DFT results

Compound  Case  Functional  Remark  Result
gaseous ZrCpMe3  name: (cyclopentadienyl)trimethylzirconium  B2GP-PLYP-D3(BJ)//ωB97X-D3(BJ)  not checked against measurements  vertical ionization energy 8.83 eV; adiabatic ionization energy 8.10 eV; adiabatic EA 0.02 eV; first VDE of the corresponding monoanion 0.55 eV
gaseous ZrF(OH)2  name: fluorodihydroxozirconium  ωB97M-V//ωB97X-D3(BJ)  not checked against measurements  vertical ionization energy 7.01 eV; adiabatic ionization energy 6.79 eV; EA_v 0.35 eV; adiabatic EA 0.46 eV; first VDE of the corresponding monoanion 0.76 eV
gaseous CoOBr2  name: dibromooxocobalt  B2GP-PLYP-D3(BJ)//ωB97X-D3(BJ)  not checked against measurements  vertical ionization energy 10.96 eV; adiabatic ionization energy (AIE) including structural rearrangement of the cation 8.87 eV; EA_v 4.65 eV
gaseous CoI(CO)3  name: tricarbonyliodocobalt  ωB97M-V//ωB97X-D3(BJ)  not checked against measurements; a ground state's spin is unsure; spin-contaminated  vertical ionization energy 8.32 eV
gaseous AlMe2(NMe3)  name: dimethyl(trimethylamine)aluminium  ωB97M-V//ωB97X-D3(BJ)  not checked against measurements  vertical ionization energy 5.45 eV; adiabatic ionization energy 4.48 eV; adiabatic EA 0.23 eV; first VDE of the corresponding monoanion 0.74 eV
gaseous CI2  name: diiodomethylene  CCSD(T)//ωB97X-D3(BJ)  -  vertical ionization energy 8.67 eV; adiabatic ionization energy 8.15 eV
gaseous MgHCl  name: chlorohydridomagnesium  B2GP-PLYP-D3(BJ)//ωB97X-D3(BJ)  not checked against measurements  vertical ionization energy 10.78 eV; adiabatic ionization energy 10.30 eV; adiabatic EA 0.50 eV; first VDE of the corresponding monoanion 1.15 eV
gaseous Mo(CO)(N2)  name: carbonyl(dinitrogen)molybdenum  ωB97M-V//ωB97X-D3(BJ)  a ground state's spin is unsure  vertical ionization energy 6.41 eV
gaseous Al(tBu)3  name: tris(tert-butyl)aluminium  PBE0-D3(BJ)//ωB97X-D3(BJ)  -  vertical ionization energy 7.87 eV; adiabatic ionization energy 7.21 eV
gaseous GeH(OMe)3  name: trimethoxygermane  B2GP-PLYP-D3(BJ)//ωB97X-D3(BJ)  not checked against measurements  vertical ionization energy 10.20 eV; adiabatic ionization energy 9.53 eV
gaseous MnCp  name: (cyclopentadienyl)manganese  ωB97M-V//ωB97X-D3(BJ)  -  vertical ionization energy 6.79 eV; adiabatic ionization energy 6.61 eV
gaseous NCO  name: the neutral radical of the isocyanato ligand  B2GP-PLYP-D3(BJ)//ωB97X-D3(BJ)  not checked against measurements  vertical ionization energy 12.10 eV; EA_v 3.47 eV; first VDE of the corresponding monoanion 3.77 eV
gaseous SeH(NHMe)  name: hydrido(methylamido)selenium  r2SCAN-D4//ωB97X-D3(BJ)  not checked against measurements  vertical ionization energy 8.91 eV; adiabatic ionization energy 7.82 eV; adiabatic electron affinity (anion is a weakly bound complex of fragments) 0.55 eV; vertical detachment energy of the anion (weakly bound fragments) 2.54 eV
gaseous n-C5H12  name: pentane  CCSD(T)//ωB97X-D3(BJ)  -  vertical ionization energy 11.25 eV; adiabatic ionization energy 10.19 eV
gaseous c-C2H4O  name: ethylene oxide  r2SCAN-D4//ωB97X-D3(BJ)  this method's mean absolute error is over its lab check's limit  vertical ionization energy 10.42 eV
gaseous Pt(MeCp)Me  name: methyl(methylcyclopentadienyl)platinum  r2SCAN-D4//ωB97X-D3(BJ)  not checked against measurements; a ground state's spin is unsure  vertical ionization energy 7.24 eV; adiabatic ionization energy 6.74 eV; EA_v 0.91 eV; adiabatic electron affinity EA_ad (anion undergoes rearrangement) 1.52 eV
gaseous AlCl(NH2)  name: amidochloroaluminium  ωB97M-V//ωB97X-D3(BJ)  not checked against measurements  vertical ionization energy 8.19 eV; adiabatic ionization energy 7.16 eV; EA_v 1.33 eV; adiabatic EA 1.79 eV; first VDE of the corresponding monoanion 2.21 eV
gaseous Ta(NtBu)(NEt2)3  name: (tert-butylimido)tris(diethylamido)tantalum (TBTDET)  ωB97M-V//ωB97X-D3(BJ)  not checked against measurements  vertical ionization energy 7.31 eV; adiabatic ionization energy 6.90 eV
gaseous TiF4(CO)  name: carbonyltetrafluorotitanium  PBE0-D3(BJ)//ωB97X-D3(BJ)  not checked against measurements  vertical ionization energy 13.69 eV; EA_v 0.64 eV; adiabatic EA 1.49 eV; first VDE of the corresponding monoanion 2.44 eV
gaseous ScCl3(NH3)  name: amminetrichloroscandium  r2SCAN-D4//ωB97X-D3(BJ)  not checked against measurements  vertical ionization energy 10.21 eV; adiabatic ionization energy 9.97 eV; EA_v 0.40 eV; adiabatic EA 0.67 eV; first VDE of the corresponding monoanion 1.43 eV
gaseous InMe2(dmp)  name: (3-dimethylaminopropyl)dimethylindium (DADI)  r2SCAN-D4//ωB97X-D3(BJ)  not checked against measurements  vertical ionization energy 7.66 eV; adiabatic ionization energy 6.77 eV
gaseous RhF(CO)3  name: tricarbonylfluororhodium  r2SCAN-D4//ωB97X-D3(BJ)  not checked against measurements  vertical ionization energy 9.32 eV; adiabatic ionization energy 9.24 eV; EA_v 1.20 eV; adiabatic EA 1.63 eV; first VDE of the corresponding monoanion 2.23 eV
gaseous Mg(SH)2  name: bis(sulfanyl)magnesium  ωB97M-V//ωB97X-D3(BJ)  not checked against measurements  vertical ionization energy 9.69 eV; adiabatic ionization energy 9.32 eV; EA_v 0.26 eV; adiabatic EA 0.80 eV; first VDE of the corresponding monoanion 1.48 eV
gaseous PH2(NMe2)  name: (dimethylamino)phosphine  CCSD(T)//ωB97X-D3(BJ)  not checked against measurements  vertical ionization energy 8.81 eV; adiabatic ionization energy 7.88 eV
gaseous Si(NCO)  name: (isocyanato)silicon  ωB97M-V//ωB97X-D3(BJ)  not checked against measurements  vertical ionization energy 6.91 eV; adiabatic ionization energy 6.72 eV; EA_v 0.99 eV; adiabatic EA 1.15 eV; first VDE of the corresponding monoanion 1.30 eV
gaseous IrMeCl3  name: trichloro(methyl)iridium  r2SCAN-D4//ωB97X-D3(BJ)  not checked against measurements  vertical ionization energy 8.90 eV; adiabatic ionization energy 8.61 eV; EA_v 2.69 eV
gaseous W(iPr)Cl5  name: pentachloro(isopropyl)tungsten  B2GP-PLYP-D3(BJ)//ωB97X-D3(BJ)  not checked against measurements  vertical ionization energy 9.49 eV; adiabatic ionization energy (AIE) including structural rearrangement of the cation 7.28 eV; EA_v 3.18 eV; adiabatic EA 3.49 eV; first VDE of the corresponding monoanion 3.68 eV
gaseous BCl2I  name: dichloroiodoborane  B2GP-PLYP-D3(BJ)//ωB97X-D3(BJ)  -  vertical ionization energy 9.93 eV; adiabatic ionization energy 9.70 eV
gaseous HfBr2  name: hafnium dibromide  r2SCAN-D4//ωB97X-D3(BJ)  not checked against measurements  vertical ionization energy 8.03 eV; adiabatic ionization energy 7.24 eV; EA_v 1.26 eV; adiabatic EA 1.30 eV; first VDE of the corresponding monoanion 1.38 eV
gaseous AlH(nPr)  name: hydrido(propyl)aluminium  CCSD(T)//ωB97X-D3(BJ)  not checked against measurements  vertical ionization energy 7.14 eV; EA_v 0.68 eV; adiabatic EA 1.08 eV; first VDE of the corresponding monoanion 1.33 eV
gaseous Ru(allyl)(CO)  name: (allyl)(carbonyl)ruthenium  CCSD(T)//ωB97X-D3(BJ)  not checked against measurements  vertical ionization energy 7.64 eV; adiabatic ionization energy 6.92 eV; EA_v 0.93 eV
gaseous PCl5  name: phosphorus pentachloride  r2SCAN-D4//ωB97X-D3(BJ)  this method's mean absolute error is over its lab check's limit  vertical ionization energy 10.14 eV